{"formula": "the reaction Ta(CH3O)4(NH2)* → Ta(CH3O)4(NH)* + H* on N-terminated ε-TaN(10-11)", "xc": "harmonic transition-state theory on optB88-vdW//rev-vdW-DF2", "remark": "the same calculation in rev-vdW-DF2 missed its lab check on barriers; a bond is so stretched that an adsorbate may be little more than its pieces", "200 °C forward rate constant, log10(k/s⁻¹)": 3.3, "300 °C forward rate constant, log10(k/s⁻¹)": 5.1, "400 °C forward rate constant, log10(k/s⁻¹)": 6.4}
{"formula": "amorphous phase of In-Ga-Zn-O with 1:3:6 cation stoichiometry", "case": "Ga atom (bonded to 4 O; 3.96 Å from the defect) at an O vacancy with one H 2.4 Å away (charge -1; as H on metal; the missing O was bonded to 2 In, 1 Ga and 1 Zn; the metals nearest to the vacant site are In at 1.7 Å, Ga at 1.9 Å, Zn at 2.3 Å, In at 2.6 Å and Zn at 3.4 Å)", "xc": "HSE06 on r2SCAN geometries", "remark": "such values missed their lab check; a learned potential made the glass; it may ionize in a larger cell; metals trap two of the electrons, and in HSE06 such forms are almost never as stable as charge +1", "⁷¹Ga quadrupolar coupling constant C_Q [MHz]": -26.7}
{"formula": "the gas-phase protolysis GeH3OH + H2O → GeH2(OH)2 + H2", "xc": "transition-state theory with Eckart tunneling on CCSD(T)//ωB97X-D3(BJ)", "remark": "the same calculation in ωB97M-V missed its lab check on rates; its basis overbinds saddles with such heavy atoms, so the barrier is probably too low", "log10 k_HPL at 100 °C (k in cm³/molecule/s)": -37.1, "log10 k_HPL at 200 °C (k in cm³/molecule/s)": -32.2, "log10 k_HPL at 300 °C (k in cm³/molecule/s)": -28.9, "log10 k_HPL at 400 °C (k in cm³/molecule/s)": -26.5}
{"formula": "gaseous Co(CF3)(CO)3", "case": "name: tricarbonyl(trifluoromethyl)cobalt", "xc": "B2GP-PLYP-D3(BJ)//ωB97X-D3(BJ)", "remark": "not checked against measurements; the double hybrid and the other functionals disagree; a ground state's spin is unsure", "IE_v [eV]": 9.20}
{"formula": "wurtzite BeO", "sg": "P63mc", "case": "vacancy of O next to interstitial H, charge -3", "xc": "r2SCAN meta-GGA", "remark": "such values missed their lab check", "ΔE_B(O 1s) w.r.t. perfect bulk (initial-state approx., 1 atom, 4.0 Å from defect center) [eV]": -2.86}
{"formula": "acid hydrolysis of the Ge–H bond in GeH₃-H by aqueous H₃O⁺", "case": "3 further explicit waters, etchant at 1 mol/L, direct path with no adduct", "xc": "r2SCAN-D4/SMD//B3LYP-D4", "remark": "this method missed its lab check; the change with temperature is unreliable; ωB97M-V's barriers for Ge and SiGe are far above those from measured etch rates", "log10 of the Eyring rate constant per bond (s⁻¹) at 80 °C and 1 M etchant": -7.8, "log10 of the Eyring rate constant per bond (s⁻¹) at 160 °C and 1 M etchant": -5.3}
{"formula": "aq. ClO⁻ oxidation of GeH₂(OH)-SiH₃ (Ge-Si bond, cluster model for SiGe)", "case": "3 further explicit waters, etchant at 1 mol/L, multistep oxidation", "xc": "LC-ωPBE-D3(BJ)/SMD//B3LYP-D4", "remark": "this method missed its lab check; the change with temperature is unreliable; only the oxidant's O transfer was searched, and its Cl transfer may be much faster; ωB97M-V's barriers for Ge and SiGe are far above those from measured etch rates", "log10 of the Eyring rate constant per bond (s⁻¹) at 80 °C and 1 M etchant": 3.5}
{"formula": "substitutional Ti at the W site in a freestanding 2H-WS₂ monolayer under a tensile biaxial strain of 2%", "xc": "HSE06 hybrid DFT", "remark": "a charge is only barely stable", "stable charge state at midgap Fermi level [e]": -1, "upper end of the range of stable charges [e]": 0.00, "lowest stable charge state [e]": -2}
{"formula": "gas-phase dissociative ionization e⁻ + MgCp(vinyl) → MgCp⁺ + C2H3 + 2 e⁻", "xc": "r2SCAN-D4//ωB97X-D3(BJ)", "remark": "not checked against measurements", "thermodynamic energy threshold E_thr at 0 K [eV]": 9.42}
{"formula": "monoclinic (P21/c) ZrO2 with Al on 3.12% of the cation sites and H on 1.56% of the anion sites", "case": "stress-free, one quasi-random Zr31AlO63H cell", "xc": "HSE06 hybrid DFT", "tr(ε^S)/3 (static, relative)": 18.7, "minimum principal static dielectric constant (clamped, constant strain)": 15.9, "intermediate principal static dielectric constant at constant strain": 19.5, "largest principal static dielectric constant at fixed strain": 20.8}
{"formula": "Si(111), with one H on each top Si atom", "case": "etch step (*Si)2SiI2 + I2(g) → (*Si)SiI3 + *SiI (I2 breaking the Si-Si back bond; once the site has reacted with 1 HI), 1.15 nm² cell", "xc": "rev-vdW-DF2//r2SCAN+rVV10", "remark": "not checked against measurements; a ligand bridges two atoms, which the equation doesn't show; other bonds change too", "product energy relative to the separated reactants [eV]": 1.01}
{"formula": "bare (110)-oriented RuO₂ surface", "case": "ordered monolayer of the thiol C18H38S (R-SH → RS* + H*, R = octadecyl, H* on a surface anion), 3.4 molecules per nm², 2 per cell", "xc": "optB88-vdW on rev-vdW-DF2 geometries", "remark": "not checked against measurements; r2SCAN+rVV10's magnetism here may be an artefact; without spin, though the layer may be magnetic", "reaction energy per molecule relative to the uncoated surface and gas-phase molecules (negative = favorable) [eV]": -4.13}
{"formula": "a shorted capacitor of polar (Pca21) HfO2 (001) between W(110) electrodes", "case": "8 cation planes thick, bcc W strained to fit the film, abrupt single-domain model, polarization counted from cubic fluorite, with 1/2 O removed for each outermost cation at its top interface, at the bottom electrode", "xc": "PBEsol on r2SCAN+rVV10 geometries", "remark": "the same calculation in r2SCAN+rVV10 missed its lab check; includes any change in the interface's bonding", "change in the interfacial barrier E_C − E_F on ferroelectric switching (P away from minus toward the electrode) [eV]": -0.61}
{"formula": "GaN with dual cation substitution by Zn (16.7%) and Zr (16.7%) in the layered-hexagonal (h-BN-type) phase, layers held planar", "case": "clamped to the wurtzite phase's (0001) plane at 0% biaxial strain, one quasi-random Ga32Zn8Zr8N48 cell", "xc": "r2SCAN+rVV10", "cell volume normalized per cation site [Å^3]": 23.14, "axial ratio c/a": 1.533, "σ_in-plane, mean (+ tensile, − compressive) [GPa]": -16.0}
{"formula": "zinc-blende CdTe", "sg": "F-43m, no. 216", "case": "tellurium vacancy defect, net spin 1 μB at charge +1 and 0 μB at charge 0", "xc": "r2SCAN meta-GGA", "remark": "one charge is never the lowest (negative U); one vibration describes it poorly; from an extrapolated curve; such values missed their lab check", "S_HR in charge state +1, from the geometry of charge state 0": 100}
{"formula": "Si₃H₈ adsorbate on Si-terminated TaSi₂(10-12) bearing 7.9 Cl atoms nm⁻²", "case": "1.53 nm² cell", "xc": "optB88-vdW//rev-vdW-DF2", "remark": "the same calculation in rev-vdW-DF2 missed its lab check on clean surfaces; the surface itself rearranges; the layer rearranges into a lower form than its reference; an adsorbed state may be short-lived; it may split as it lands; may include a further rebuilding of the surface", "adsorption energy (negative values indicate binding) [eV]": -0.56}
{"formula": "AlN(10-10) with coadsorbed OH and H, one on each first-layer Al and N atom, respectively", "case": "Al atom (bonded to 3 C, and to O of the surface) of intact adsorbed AlMe3, coverage 1.08 per nm²", "xc": "PBEsol ΔSCF on r2SCAN+rVV10 geometries", "remark": "not checked against measurements; the surface is metastable, as it has a lower form", "aluminum 2p3/2 core-electron binding energy shift (ΔCEBE) from Al bonded to 3 C in an isolated Al(CH₃)₃ molecule [eV]": -2.53}
{"formula": "unsupported 6-cation-layer (001) slab cleaved from ferroelectric o-ZrO₂ (Pca21)", "case": "polar axis c, 1×2 cell, with 2 × (OH⁻ added on the positive face and H⁺ added on the negative face), doped with 2 Dy for Zr and 1 O vacancy per 53 Å² cell, dopants in the outermost cation layer at the polarization's negative face", "xc": "r2SCAN+rVV10", "remark": "not checked against measurements; sensitive to the arrangement of H", "doping-induced change in the vacuum level difference (positive polar surface minus negative polar surface) [eV]": -0.18}
{"formula": "Mo(EtBz)2/O₃ thermal ALD process for Mo on Mo(111)", "case": "doses: 10 Pa for 2 s then 100 Pa for 10 s, with 5 s purges, PhEt: ethylbenzene", "xc": "a mean-field microkinetic model on rev-vdW-DF2 (worse than guessing on published processes)", "remark": "this model missed its lab check; the growth of metal is probably false, as such processes give oxides; the precursor already loosens a ligand as it lands; the model has no sink for the precursor's carbon, so any that stays limits growth; saturation is unsure, as dense layers rebuild the surface; no growth of Mo, with solid MoO2 favoured; that may be false, as this functional puts deposition too far uphill; the lack of growth may be false, as a ligand can't leave in the model", "net Mo gain per ALD cycle at a substrate temperature of 200 °C [atoms/nm²]": 0.00}
{"formula": "amorphous oxide of Ga and Zn in the atomic ratio 2:1", "case": "O atom (bonded to 2 Ga and 1 Zn; 2.69 Å from the defect) at an O vacancy holding one H (charge +1; as H on metal; the missing O was bonded to 3 Ga; nearest metals Ga at 1.6 Å, Ga at 2.2 Å, Ga at 2.7 Å, Zn at 3.2 Å and Ga at 3.5 Å)", "xc": "HSE06 on r2SCAN geometries", "remark": "such values missed their lab check; a learned potential made the glass", "¹⁷O QCC (C_Q) [MHz]": 4.17}
{"formula": "Ir(c-CCHCHCHCH)* → Ir* + c-CCHCHCHCH* on Ir(100)", "xc": "harmonic transition-state theory on RPBE//rev-vdW-DF2", "remark": "an adsorbate's ring lies on the surface, and has nearly left its metal", "200 °C forward rate constant, log10(k/s⁻¹)": 7.9, "300 °C forward rate constant, log10(k/s⁻¹)": 8.8, "400 °C forward rate constant, log10(k/s⁻¹)": 9.4}
{"formula": "amorphous In-Ga-Zn oxide (In:Ga:Zn = 3:1:2)", "case": "O atom (bonded to 1 In and 2 Zn; 3.20 Å from the defect) at interstitial H (charge -1; as a hydroxyl; nearest metals Ga at 2.4 Å, Ga at 2.5 Å, In at 2.6 Å, In at 2.7 Å and Zn at 3.2 Å)", "xc": "LAK on r2SCAN geometries", "remark": "such values missed their lab check; a learned potential made the glass; it may ionize in a larger cell; metals trap two of the electrons, and in HSE06 such forms are almost never as stable as charge +1", "¹⁷O QCC (C_Q) [MHz]": 2.19}
{"formula": "amorphous oxide of Ga and Zn in the atomic ratio 5:1", "case": "Zn atom (bonded to 4 O; to 5 O without the defect; 2.26 Å from the defect) at an O vacancy (charge 0; the missing O was bonded to 2 Ga and 1 Zn; nearest metals Ga at 1.6 Å, Ga at 1.6 Å, Zn at 2.3 Å, Ga at 2.9 Å and Ga at 3.2 Å)", "xc": "r2SCAN meta-GGA", "remark": "not checked against measurements; a learned potential made the glass; with the core hole its sign may differ", "initial-state Zn 1s core-level binding energy shift relative to the Zn average in the defect-free film [eV]": 0.38, "Zn 1s BE shift (initial state only, same atom, defective minus pristine) [eV]": 0.60}
{"formula": "gas-phase ion-pair formation e⁻ + Zr(OMe)4(NHMe2) → Zr(OMe)3(NHMe2)⁺ + OCH3⁻ + e⁻", "xc": "B2GP-PLYP-D3(BJ)//ωB97X-D3(BJ)", "remark": "not checked against measurements", "thermodynamic energy threshold E_thr at 0 K [eV]": 7.45}